DFT results

* gaseous CdF2, name: cadmium difluoride: CCSD(T)//ωB97X-D3(BJ) IP_vert 13.30 eV
* W (tungsten) (Im-3m, No. 229), under a constant hydrostatic pressure of 4 GPa, in tension along [100], other stresses relaxed, stress and strain counted from the hydrostatic state: r²SCAN bond length d of the most stretched W–W pair at a tensile strain of 0% 3.154 Å, bond length d of the most stretched W–W pair at a tensile strain of 1% 3.186 Å, bond length d of the most stretched W–W pair at a tensile strain of 2.5% 3.233 Å, bond length d of the most stretched W–W pair at a tensile strain of 5% 3.312 Å, bond length d of the most stretched W–W pair at a tensile strain of 7.5% 3.391 Å, bond length d of the most stretched W–W pair at a tensile strain of 10% 3.470 Å